DFT results

* rhombohedral MoS2, Mo-site Si, 1 of 12 replaced: r2SCAN+D3(BJ) substitution energy 4.3 eV